With DFT-PBEsol, we obtain for ordered Cd0.2Mg0.2Zn0.6S0.4Te0.6 (space group Cm) a mean electron effective mass of 0.12 m_e.
Calculations on Na2AgCl3 (space group Immm) with r2SCAN+rVV10 yield a mean electron effective mass of 0.39 m_e.